DFT results

* InGaBP3 (space group P3m1): mTASK mean electron mass 0.20 electron masses
* Mg2HgZn2Se5 (space group R3m): B1WC calculated band gap 1.44 eV
* Cs3Ag3P2 (space group R-3m): PBEsol (remark: doubtful) mean electron mass 0.31 electron masses
* Rb2AgAuS2 (space group P-6m2): r2SCAN calculated band gap 0.00 eV
* SrCaMgPAs (space group Cmc2_1), P = 0.5 GPa: LDA calculated smallest direct gap 1.113 eV
* Co6N (space group P-31m): r²SCAN+rVV10 calculated band gap 0.00 eV
* LiAgCdSiSe3Te (space group P1): TPSS mean electron mass 0.17 electron masses
* ordered Mg0.75Cd0.25Se (space group R-3m), at the lattice parameters of Mg3ZnSe4: r2SCAN (remark: without LO-TO splitting) top optical phonon 339 cm⁻¹